crystal & system & theory & remark & Q_Bader of Cl (ground state) [e] & Bader charge on Cl in the core-hole state, including the charge of the hole [e] & increase in the adsorbate's Bader electron population with the core hole (an overestimate of the charge transfer) \\
\hline
OH-terminated m-HfO2(-111) (terminal OH: 2.3 nm⁻², bridging OH: 2.3 nm⁻²) & Cl atom (bonded to Hf of the surface; accepting an H bond from O) of reacted SiMe2Cl2 (split into C2H6ClSi (on Hf and O) and Cl (on Hf)), coverage 0.76 per nm² & r2SCAN on r2SCAN+rVV10 geometries & other products may be lower & -0.69 & 0.05 & 0.22 \\